Computed values

We ran r2SCAN+rVV10 on Ba4In2Te2S5 (space group P4/mbm) and found that its average on-site force constant of Ba is 66 N/m, its average on-site force constant of In is 148 N/m, its average on-site force constant of Te is 85 N/m and its average on-site force constant of S is 89 N/m.